Computed values

Rb$_{2}$NaFeH$_{6}$ (P-3m1) | DFT-PBEsol | calculated band gap 0.00 eV
HgSbTe$_{2}$ (Amm2) | hybrid DFT (HSE06) | calculated band gap 0.00 eV
MoSTe (P3m1), on the lattice of TiSTe | hybrid DFT (HSE06) | calculated band gap 0.00 eV
InAl$_{5}$P$_{2}$As$_{4}$ (P3m1), at 2 GPa | DD-RSH-CAM | calculated band gap 1.32 eV
Ba$_{4}$SnGe$_{3}$O$_{12}$ (P1) | DFT (r2SCAN) | calculated band gap 3.48 eV
V$_{3}$Al (P6$_{3}$/mmc) | HISS | calculated band gap 0.00 eV; vs observed: V3Al (A15, Pm-3n): band gap 0 eV (a metal, no gap)
NbV$_{4}$Rh$_{5}$ (P4/mmm) | DFT-PBEsol | calculated band gap 0.00 eV
BaZn$_{2}$Bi$_{2}$ (I4/mmm), +0.5% uniaxial strain along [110] | revTPSS | calculated band gap 0.00 eV
HfZrNi$_{4}$Si$_{4}$ (Cmmm) | vdW-DF3-opt2 | calculated band gap 0.00 eV
Mg$_{5}$Se$_{4}$Te (I4/mmm) | DFT-PBEsol | calculated band gap 1.34 eV
Ba$_{6}$MgPbO$_{2}$ (Fm-3m), +1% biaxial strain in the (001) plane | DFT (r2SCAN) | calculated band gap 0.00 eV
KNaBeGeCl$_{6}$ (R3), -1% biaxial strain in the (0001) plane | DD-r2SCANH | calculated band gap 7.13 eV
tetragonal AsGaS4 (#82) | DFT-PBEsol | calculated band gap 1.51 eV
LiAu$_{2}$F$_{6}$ (P321), on the lattice of LiCu2F6 | LAK | calculated band gap 0.00 eV
monoclinic Cu2ZnTiS2Se2 (C2) | hybrid DFT (HSE06) | calculated band gap 1.49 eV
Pb$_{2}$HfZrF$_{12}$ (C222) | PBE0-1/3 | calculated band gap 8.00 eV